Compound & Symmetry & System & Functional & Result \\
\hline
monoclinic MnCoSb$_{2}$As$_{2}$ & Pm, no. 6 & at 12 GPa & DFT-PBE & magnetic moment 0.1 μB per atom \\
rhombohedral MgCaO$_{2}$ & R$\bar{3}$m, no. 166 & +1% biaxial strain in the (11-20) plane & DFT-PBEsol & lattice constant c 15.78 Å; density 3.452 g/cm³; mean distance to the nearest neighbour 2.222 Å; shortest distance from O to its first shell of neighbours 2.184 Å; longest distance from O to its first shell of neighbours 2.341 Å; strain normal to the (11-20) plane -0.600 % \\
MnNb4C2S4 & P2/m, monoclinic & uniaxial [100] strain of +2% & DFT-PBEsol & volume 14 Å³ per atom \\
orthorhombic PbTiO$_{3}$ & Amm2, no. 38 & +1.5% biaxial strain in the (001) plane & DFT-PBE & energy relative to the unstrained cell 4.773 meV/atom; mean in-plane stress, positive in tension 4.090 GPa \\